Computed values

Compound	Symmetry	Method	Result
Tl₂TeCl₆	Fm-3m, #225	r²SCAN+rVV10	highest hole effective mass in any crystal direction 2.85 m₀; VB1–VB2 splitting at the VBM 1.08 eV; minimum energy separation to the next conduction band for states near the CBM 0.97 eV; smallest energy separation to the next band among states near the valence band maximum 0.99 eV; heavier-carrier mean m* 2.85 m₀; average effective mass m* of the heavier charge carrier relative to that of the lighter one 5.28
sulvanite-type Cu₃TaS₄	P-43m, #215	DFT-r2SCAN	highest hole effective mass in any crystal direction 1.022 m₀; VB1–VB2 splitting at the VBM 0.00 eV